Computed values

According to r2SCAN+rVV10, Pb adatom on suspended single-layer 1H-MoS2 with a single Re_Mo substitution (where it lands) (remark: the spin state depends on the k-mesh) has a Hirshfeld moment of Pb of 1.30 μB and a net spin moment of 3 μB.